crystal & symmetry & functional & computed energy band gap [eV] \\
\hline
Sr2SbNO3 & Cmcm & HSE06 hybrid DFT & 1.96 \\